Computed values

PBEsol on HSE06 geometries predicts that a scandium interstitial in diamond cubic Si in Fd-3m (charge 0, spin 3/2, about Td symmetry, nucleus: Si with 4 Si at 2.35 to 2.36 Å, 8.06 Å from the atom with the most spin, mean of 24 alike) (remark: the ground state is unsure; sensitive to the k-mesh) has a net spin on the atom (in its Voronoi cell) of 0.008 electrons.